DFT results

Task: estimate the GFN1-xTB (tight binding) result for β-Sn (-1.5% uniaxial strain along [110]).
Answer: strain energy 1.299 meV/atom and stress along the uniaxial loading direction (positive for tension) -1.107 GPa

Q: What does HSE06 give for Li2NaTaS4 (No. 111) (+1.5% biaxial strain in the (001) plane)?
A: The calculated energy gap is 4.17 eV.

Task: estimate the DSH result for GaSiO3 (No. 162) (+1.5% shear strain between [0001] and [11-20]).
Answer: calculated energy gap 6.99 eV

Q: What does PBEsol give for Ru2CoAl4 (No. 166)?
A: The average volume per atom is 14.0 Å³ per atom.

Q: What does PBEsol give for AcScSO6 (No. 149)?
A: The average volume per atom is 12.8 Å³ per atom.

Q: What does PBEsol give for CoNbO3 (No. 148)?
A: The E_form is -1.83 eV/atom.

Task: estimate the r²SCAN result for CO2 (No. 119).
Answer: density 3.056 g/cm^3, ⟨d_NN⟩ 1.389 Å, lattice constant a 7.036 Å, unit cell dimension c 3.864 Å and mean C-site bond distance (CN = 4) 1.390 Å
Measurements on CO2 (dry ice, Pa-3) find a density of 1560 kg/m³, or 1.56 g/cm³.

Q: What does LDA give for Ga2Se2Te (No. 166) (on the lattice of Sb2Se2Te)?
A: The frequency of the lowest Γ-point optical mode (negative values denote imaginary frequencies) is -86.41 1/cm.

Task: estimate the HSE06 result for NiAuBi2 (No. 164) (on the lattice of NiAuSn2) (remark: doubtful: differences from other cells or methods may come from unequal k-meshes, smearings or other settings).
Answer: frequency of the lowest Γ-point optical mode (negative values denote imaginary frequencies) 105.9 1/cm

Q: What does LDA give for In2Al2NSb3 (No. 156)?
A: The density of electronic states g(E) within roughly 0.2 eV on either side of the Fermi level is 0.155 states/eV per atom.

Q: What does PBEsol give for CaZrO3 (No. 161)?
A: The θ_D from the mean sound velocity is 573.6 K.

Q: What does r²SCAN give for MgGa2GeN4 (No. 6)?
A: The average volume per atom is 11.6 Å³ per atom.